{"formula": "potassium thallium titanium fluoride (KTlTiF6)", "sg": "P3m1", "xc": "PBE", "remark": "doubtful: it includes the strain energy of another functional's geometry", "ΔE_mix vs. P-3m1 K2TiF6 and P-3m1 Tl2TiF6 [meV atom⁻¹]": 3.734}